A chemically disordered alloy of Cu0.75Ag0.25AlSe2 (I-42d, tetragonal) was studied in r2SCAN meta-GGA, where its volume equals 22 Å³/atom.
A chemically disordered alloy of CdSnAs0.2P1.8 (I-42d, tetragonal) was studied in r2SCAN+rVV10, where its volume equals 25 Å³/atom.